{"formula": "low-density a-InGaZnO4 model with ρ = 5.24 g·cm⁻³", "case": "O atom (bonded to 2 In and 1 Ga at 1.85 to 2.10 Å), defect-free, quenched sample 8", "xc": "LAK on r²SCAN geometries", "remark": "such values missed their lab check; a learned potential made the glass", "electric quadrupole coupling constant C_Q of the O-17 nucleus [MHz]": 4.58}